Calculated properties

[ωB97M-V/SMD//B3LYP-D4 with no outer waters] [Ni(NO3)(OH)(H2O)4] dissolved in water, octahedral, triplet, ligand bound by 1 O; ligand, in any protonation state: nitrate: Wiberg bond order from Ni to the ligand's O = 0.14, Wiberg bond order from Ni to hydroxide = 0.29, lowest Wiberg bond order from Ni to water = 0.15, highest Wiberg bond order from Ni to water = 0.16